Q: What does HSE06 hybrid DFT give for YCo (space group P63/mmc)?
A: The calculated bandgap is 0.00 eV.

Experimentally, unstrained Cu2ZnSiS4 (wurtz-stannite, Pmn21) has a band gap of 2.97 eV (300 K, indirect).
Q: What does AM05 give for kesterite Cu2ZnSiS4 (fixed Cu2ZnGeS4 cell)?
A: The calculated bandgap is 1.49 eV.

Q: What does AM05 give for Ba3YZn4 (space group P4/mmm)?
A: The calculated bandgap is 0.00 eV.

Task: estimate the OFR2 result for Al2Ga2N3As (space group P3m1) (-2.4% uniaxial strain along [0001]).
Answer: calculated bandgap 0.00 eV